According to HSE06+SOC, holes in Ca5SeS4 (space group C2/m) has a peak relaxation-time-normalized power factor at 300 K of 5.4 ×10¹⁰ W/(m K² s), a peak relaxation-time-normalized power factor at 600 K of 18 ×10¹⁰ W/(m K² s) and a peak relaxation-time-normalized power factor at 900 K of 32 ×10¹⁰ W/(m K² s).

At the r²SCAN+SOC level, hole carriers in rock-salt PrN (space group Fm-3m) (remark: The undoped crystal's own electrons and holes change the coefficient by 10 μV/K or more up to 10¹⁹ per cm³ at 300 K, up to 10²⁰ at 600 K and up to 10²⁰ at 900 K, and the second set's often at heavier doping and lower temperature too. Those values, of which some even have their sign reversed, hang on the gap, and on giving electrons and holes the same relaxation time. r2SCAN usually makes a gap too narrow. In the DFT code and without spin-orbit coupling, HSE06 gives these bands a gap of 0.54 eV) shows a maximum PF/τ at 300 K with a Seebeck coefficient of at least 100 μV/K in magnitude of 28 ×10¹⁰ W/(m K² s).